Computed values

Calculations on the reaction ZrCl* + F* + SiCl4(g) → ZrCl2* + SiFCl3(g) at the added Zr atom (originally bonded to 6 F) on β-ZrF4(100) with one added ZrF4 unit (1.54 nm² cell) with RPBE//r²SCAN+rVV10 (remark: not checked against measurements) yield a reaction energy of the ligand uptake step of -0.07 eV.